We ran PBEsol on HSE06 geometries on Ga-site Re in wurtzite GaN (space group P63mc) (charge +1, spin 1/2, about Cs symmetry, nucleus: Ga with 4 N at 1.93 to 1.97 Å, 3.15 Å from the atom with the most spin) (remark: the isotropic part lacks core polarization) and found that its isotropic hyperfine parameter a(⁶⁹Ga) is -10.0 MHz and its dipolar hyperfine coupling T(⁶⁹Ga) (A∥ = A_iso + 2T) is 0.48 MHz.